At the MACE-MPA-0 (machine-learned potential) level, Fe3 Ni4 Pt1 (R-3m) shows a lowest q = 0 optical phonon frequency ν_opt (minus sign if imaginary) of 96.11 1/cm.

At the DFT-PBE level, AgAlTe2 (P-3m1) (+1.5% biaxial strain in the (0001) plane) shows a lowest q = 0 optical phonon frequency ν_opt (minus sign if imaginary) of 41.19 1/cm.